- Si(100)-(2×1), with one H on each dimer atom, after replacing 1.7 H per nm² by Cl, reaction H(surface) + 1/2 Cl2(g) → Cl(surface) + 1/2 H2(g), 1.18 nm² cell: rev-vdW-DF2//r²SCAN+rVV10 (remark: r2SCAN+rVV10 missed its lab check on metals) mean energy of reaction for building up this coverage from zero -1.71 eV
- aqueous cleavage of the Hf-N bond of Hf(NH2)3-NHHf(NH2)3 (a cluster model of a nitrogen-rich nitride of Hf) by HCl, 1 M pre-complexed etchant, +3 explicit H2O, new metal-ligand bond forms first: ωB97M-V/C-PCM//B3LYP-D4 (remark: this method missed its lab check; no saddle was found, so a constrained structure stands in for it; includes the metal's uptake of water; the metal may hold too few waters; forms with a further bridge, which can be much lower, were left out) free energy of the second transition state (Hf–N bond breaking) relative to the isolated reactants at 25 °C -384.9 kJ mol⁻¹
- a-Si2N2O with NH2, OH and NH surface densities of 1.7, 3.4 and 3.4 nm⁻², reaction O-H* + Si3H8 → O-SiH2(SiH3)* + SiH4, in-plane cell area 1.18 nm²: rev-vdW-DF2//r²SCAN+rVV10 (remark: not checked against measurements; its edge-sharing tetrahedra may be unusually reactive; one patch of a glass that a learned potential made; the slab has a lower form) E(adsorbed products) − E(separated reactants) -1.08 eV, reaction energy from the separated reactants to the separated products -1.07 eV, ΔE_des (gaseous product) 0.00 eV
- surface reaction N2H4(ads) → 2 NH2(ads) on Ru(0001) with 1.3 preadsorbed Cp ligands per nm², slab cell with a surface area of 1.59 nm²: r²SCAN+rVV10//rev-vdW-DF2 (remark: the same calculation in rev-vdW-DF2 missed its lab check on clean surfaces' barriers; any barrier to entering the layer is left out) transition-state energy relative to the gas-phase reactant -1.23 eV
- O-Ru(EtCp)* on amorphous Al2O3 (7.2 OH nm⁻²) formed from Ru(EtCp)2 and O-H* by EtCpH elimination, reaction Ru(EtCp)* + H2 → RuH* + EtCpH, in-plane cell area 1.11 nm²: HSE06-D3(BJ)//r²SCAN+rVV10 (remark: not checked against measurements; its electronic state is in doubt; one patch of a glass that a learned potential made; the reference surface relaxed to a lower form; the slab has a lower form) reaction energy from the separated reactants to the separated products 3.77 eV, ΔE_des (gaseous product) 3.45 eV
- rutile TiO2 in P42/mnm, vacancy of Ti, charge -3, spin 1/2, about C1 symmetry, nucleus: O with 2 Ti at 1.98 to 1.99 Å, with the most spin: r²SCAN on HSE06 geometries (remark: this charge is never the stable one; in a test radical the isotropic part was over 25% off the all-electron value) ¹⁷O hyperfine coupling (Axx + Ayy + Azz)/3 -91.0 MHz, A_dip(¹⁷O) (A∥ = A_iso + 2A_dip) -119 MHz
- gas-phase AsH3⁺ formation via e⁻ + InCl(AsH3) → InCl + AsH3⁺ + 2e⁻: B2GP-PLYP-D3(BJ)//ωB97X-D3(BJ) (remark: not checked against measurements) thermochemical threshold at 0 K 9.86 eV
- thermal ALD of NbSi2 on Si-terminated NbSi2(10-12) from NbH3Cp2, then SiH2I2, doses: 10 Pa for 2 s then 100 Pa for 10 s, with 5 s purges: a mean-field microkinetic model on optB88-vdW//rev-vdW-DF2 (worse than guessing on published processes) (remark: this model missed its lab check; the model has no sink for the precursor's carbon, so any that stays limits growth; saturation is unsure, as dense layers rebuild the surface; no growth of NbSi2, with solid SiC favoured; that may be false, as this functional puts deposition too far uphill) net growth per cycle of niobium at a deposition temperature of 100 °C 0.00 atoms/nm², net growth per cycle of silicon at a deposition temperature of 100 °C 0.00 atoms/nm², net growth per cycle of niobium at a deposition temperature of 200 °C 0.00 atoms/nm², net growth per cycle of silicon at a deposition temperature of 200 °C 0.00 atoms/nm², net growth per cycle of niobium at a deposition temperature of 300 °C 0.00 atoms/nm², net growth per cycle of silicon at a deposition temperature of 300 °C 0.00 atoms/nm²
- amorphous SiO2 with 4.1 OH per nm², etch step (*O)3Si(OH) + HF(g) → (*O)3SiF + H2O(g) (HF replacing OH, with a neighbouring group of the surface as the proton's relay), at a site where one Si atom starts bonded to O at 1.60, O at 1.63, O at 1.64, O at 1.64 Å, 1.45 nm² cell: HSE06-D3(BJ)//r²SCAN+rVV10 (remark: r2SCAN+rVV10 missed its lab check on barriers; one patch of a glass that a learned potential made; one site of one small amorphous model; the surface is metastable, as it has a lower form) reaction barrier with respect to the adsorbed reactant 1.54 eV, energy of the transition state relative to the isolated reactants 1.01 eV, reverse reaction barrier with the products still adsorbed 1.44 eV
- wurtzite-phase ZnO in which selenium occupies 8.33% of the anion positions, Zn48O44Se4 periodic cell, no epitaxial constraint, relaxed lattice: DFT-LDA (remark: not checked against measurements) thickness-mode electromechanical coupling coefficient kt² 6.8 %
- the reaction CoF2* → CoF* + F* on Co(0001): optB88-vdW//rev-vdW-DF2 (remark: this method puts whole depositions too far uphill) ΔE_rxn (species adsorbed separately) -0.01 eV
- cyclo[CCCCHCHCH] surface species on iridium (111): rev-vdW-DF2 (remark: this method missed its lab check) formation energy referenced to gas-phase CH4 and H2 7.03 eV
- Br in place of one Ni atom 3.3 Å below the Ni/Si-terminated NiSi(010) surface, axes b < a < c: RPBE on rescaled rev-vdW-DF2 geometries (remark: the same calculation in rev-vdW-DF2 missed its lab check on pure metals; metastable, as a structure with a displaced host atom lies lower; reference state: metastable, as a structure with a displaced host atom lies lower) seg. energy (ref. like site at depth 5.0 Å, negative favors this site) -0.31 eV
- normal spinel magnesium aluminum oxide, Ge-on-Mg substitution: DD-RSH-CAM closest germanium–oxygen distance, charge state +2 1.76 Å, off-center displacement of Ge (charge state +2) 0.00 Å, closest germanium–oxygen distance, charge state 0 2.06 Å, off-center displacement of Ge (charge state 0) 0.01 Å
- MoSi2 (molybdenum disilicide) in #139, Mo on the Si site: RPBE + dilute-defect thermodynamics (remark: not checked against measurements; it's magnetic in only some functionals) effective energy of formation of the defect at low temperature, stoichiometric crystal 4.78 eV
- 2×2-reconstructed InP(001) covered with adsorbed hydrogen, reaction As4(g) → As4* (adsorption of a growth species), one H on each dimer, 1.39 nm² cell: r²SCAN+rVV10 (remark: its k-points omit Γ, so the gap may be too wide) highest occupied level of the slab (before adsorption, relative to vacuum) -5.05 eV, lowest unoccupied level of the slab (before adsorption, relative to vacuum) -3.59 eV, highest occupied level of the slab (with the molecule adsorbed, relative to vacuum) -4.86 eV, lowest unoccupied level of the slab (with the molecule adsorbed, relative to vacuum) -3.40 eV
- clean Si(001)-(2×1) surface with Ge as the topmost atomic layer, reaction In (second layer) + Ge (top layer) → In (top layer) + Ge (second layer) (direct exchange between the top two layers; the two bonded atoms swap places directly, with no adatom or vacancy to help), in-plane supercell area 2.36 nm²: rev-vdW-DF2//r²SCAN+rVV10 (remark: not checked against measurements) reaction energy (ΔE_rxn) -0.65 eV
- AlN with an amorphous structure, one H2O molecule, most favorable site in one cell, center to nearest glass atom 1.77 Å before insertion, shortest contact after insertion 1.47 Å for H–N, no thermal motion: r²SCAN+rVV10 (remark: a learned potential made the glass; bonds of the glass change; for the intact gas, which may also react with the glass) harmonic vibrational frequency of the guest's 7th highest mode with the glass atoms frozen 520 cm⁻¹, harmonic vibrational frequency of the guest's 8th highest mode with the glass atoms frozen 440 cm⁻¹, harmonic vibrational frequency of the guest's 9th highest mode with the glass atoms frozen 240 cm⁻¹
- the gas-phase reaction TiFCl3 → TiCl3 + F: PBE0-D3(BJ) Ti-F bond distance to the departing ligand in the reactant complex 1.731 Å, Σ(Wiberg-Mayer bond orders) to the leaving ligand 0.94, relaxed force constant of the bond that breaks 477 N/m, q_Bader(leaving ligand) in the reactant -0.60 e, electronic dissociation energy to unrelaxed fragments 551 kJ mol⁻¹
- CoSi2 in Fm-3m, free-standing 3.1 nm thick (100) film, 23 atomic layers, both faces Si-terminated, 300 K, current along [001]: PBEsol on rescaled r²SCAN geometries (remark: not checked against measurements) width-normalised Sharvin conductance GSh/W 31.7 G₀/nm, ballistic conductance normalised to cross-sectional area 0.793 ×10¹⁵ S/m², ballistic conductance per unit area relative to bulk 0.984, conductivity ratio σ/σ_bulk assuming equal, constant relaxation times 0.872
- bcc-Mo Σ5 (001) twist grain boundary containing O, 1.01 solutes per nm² of boundary: DFT (PBEsol) (remark: the same calculation in r2SCAN missed its lab check) impurity segregation energy at its preferred segregation site, relative to its preferred site in bulk molybdenum (negative if bound) -2.57 eV
- amorphous In-Ga-Zn oxide (In:Ga:Zn = 1:3:6), O atom (neighbours Zn at 1.97 Å (which has 4 O), Zn at 2.08 Å (4 O), In at 2.11 Å (5 O)), defect-free, quenched sample 3, 1 eV broadening, energy scale calibrated to ZnO's measured peak: r²SCAN with half a core hole (remark: such values missed their lab check; a learned potential made the glass) O K-edge absorption onset at a cross section of 0.25 Mb 530.93 eV, O K-edge XAS centroid (528–548 eV) 538.28 eV, energy of the 1st of 5 peaks in the oxygen K-edge X-ray absorption spectrum 533.8 eV, O K-edge photoabsorption peak location (no. 2 of 5) 536.2 eV, energy of the 3rd of 5 peaks in the O K-edge XAS spectrum 537.7 eV, O K-edge XAS peak position (4th of 5 peaks) 539.4 eV
- Ti2Ag in I4/mmm, r2SCAN structure: DFT (PBEsol) G/A (ballistic) across (001) 0.621 ×10¹⁵ S/m², G/A (ballistic) across (100) 0.459 ×10¹⁵ S/m², G/A (ballistic) across (110) 0.474 ×10¹⁵ S/m², G/A (ballistic) across (101) 0.473 ×10¹⁵ S/m², G/A (ballistic) across (111) 0.488 ×10¹⁵ S/m²
- C in Fd-3m, Sb on C's site, charge +1: HSE06 hybrid DFT (remark: from a small supercell, whose images affect the defect strongly) Sb–C distance to the 4 nearest C neighbors 1.86 Å, force constant k of the Sb–C stretch (4 nearest C atoms) 38.6 eV/Å²
- NH2/NH-terminated amorphous Si3N4 (4.3 NH2/nm², 4.3 NH/nm²), reaction Mo(CO)6 → Mo(CO)5* + CO at a full inhibitor layer of hexafluoroacetylacetone (enol) (bound by Hhfac + NH2* → C5HO2F6* + NH3; 1.7 per nm²), less one molecule per cell,, 1.16 nm² slab cell, gas phase at 10 Pa: transition-state theory on r²SCAN+rVV10 (remark: not checked against measurements; its edge-sharing tetrahedra may be unusually reactive; one patch of a glass that a learned potential made; the slab has a lower form; with estimated vibrations) log10 of the prefactor of the reaction from the adsorbed state in s⁻¹ at 250 °C 12.2, log10 k_fwd (k_fwd in s⁻¹, adsorbed reactant) at 250 °C -3.0
- hydroxylated monoclinic HfO2(-111), with 2.3 terminal OH and 2.3 bridging OH per nm², surface Hf atom (bonded to 6 O, and to N of the adsorbate; 1.7 Å below the adsorbate-free surface's top heavy atom; one of 2 alike) beside the adsorbed product of the step O-H* + Hf(NEt2)4 → O-Hf(NEt2)3* + HNEt2, coverage 0.76 per nm²: r²SCAN ΔSCF on r²SCAN+rVV10 geometries (remark: its lab check passed, but had no case like this; the product may have lower forms; less sure for a transition metal in a compound) ΔEB(Hf 4f7/2) relative to the substrate line 0.02 eV, Hf 4f7/2 BE shift from the substrate line (initial-state part only) 0.08 eV, Hf 4f7/2 core-level shift from the substrate line (final-state part only) -0.06 eV
- polar orthorhombic (Pca21) Hf0.5Zr0.5O2 with Pb on 3.12% of the cation sites and compensating vacancies on 1.56% of the O sites, stress-free, one quasi-random Zr16Hf15PbO63 cell, uniform polarization reversal with the polar and spacer layers swapping roles: HSE06 on r²SCAN+rVV10 geometries (remark: not checked against measurements; may be too low, as this method's own top may lie elsewhere; another path to the same state is lower) ferroelectric switching energy barrier 56.4 meV per formula unit
- 5-fold site on the GaF3(01-12) surface, reaction Ga* + F* + Al(CH3)3(g) → Ga(CH3)* + AlF(CH3)2(g) at a top Ga atom (originally bonded to 5 F), 2.01 nm² slab cell: RPBE//r²SCAN+rVV10 (remark: not checked against measurements; a state may be metastable) energy change on ligand uptake -0.38 eV
- m-zirconium dioxide, In in an interstitial position, minimum-energy geometry along the jump path: DFT (PBEsol) (remark: a rival form or path lies close; not checked against measurements) relaxation volume in charge state +1 with the Fermi level at the valence band maximum 17.1 Å3, relaxation volume ΔV_rel of the +1 charge state, Fermi energy at the conduction band edge 18.1 Å3
- C_N in freestanding 1L ZrNCl (β phase): rev-vdW-DF2 (remark: not checked against measurements) formation energy when neutral (from graphite and N2 gas) 4.22 eV
- bare W(110), bis(cyclopentadienyl)dimethylhafnium adsorbed on a full inhibitor layer of aniline (bound by aniline → C6H6N* + ½ H2; 2.0 per nm²), 1.48 nm² cell: r²SCAN+rVV10 closest approach of the molecule's C to any surface W atom 2.70 Å, z(Hf, precursor) − z(top heavy atom, undisturbed layer) 2.5 Å, sum of the Bader net atomic charges over the adsorbed molecule -0.08 e
- borophosphosilicate glass (Si28B6P4O75, B:P:Si = 3:2:14), reaction B-O + HF → B-F + H-O of one molecule with one B-O bond, one typical site, d(B–O) = 1.36 Å, ∠B–O–Si = 124°, attacked B coordination 3 O, leaving O coordination 1 B + 1 Si: rev-vdW-DF2 on r²SCAN+rVV10 geometries (remark: not checked against measurements; the glass is a bond-switching model) reactant complex energy with respect to the isolated molecule and the empty glass -0.35 eV